Computed values

crystal & symmetry & method & average DOS within approximately ±0.4 eV of the Fermi level [states/eV per atom] & maximum spin magnetic moment on a single atom [μ_B] \\
\hline
Mn$_5$CdSe & P4/mmm & PBEsol & 0.819 & 3.167 \\